DFT results

orthorhombic MnAl6, +3.6% [001]/[100] shear strain; DFT-r2SCAN; electronic DOS in a window of about ±0.4 eV centered on the Fermi energy: 0.317 states/eV per atom; total energy per atom referenced to zero strain: 3.919 meV/atom; shear component of the stress tensor: 2.316 GPa